Sc2Te3 (space group P2_1/m) was studied in r²SCAN+rVV10 and r²SCAN, where its frequency ω of the strongest infrared-active mode equals 188 cm^-1, its integrated molar absorption coefficient of the strongest IR band equals 731 km/mol, its total intensity of the IR-active modes equals 2306 km/mol and its frequency of the highest polar LO mode equals 273 cm^-1.